First-principles data

[GGA-PBEsol] Ag (Fm-3m), kink in the step along [011] on the (100) surface, unreconstructed, from the vicinal (29 -5 3) surface with kinks 11.5 Å apart and terraces 10.4 Å wide (remark: the same calculation in r2SCAN+rVV10 missed its lab check; not converged with the slab's thickness or the k-mesh): mean distance between thermal kinks (estimated at 25 °C for independent kinks) = 10 nm, mean distance between thermal kinks (estimated at 200 °C for independent kinks) = 2.4 nm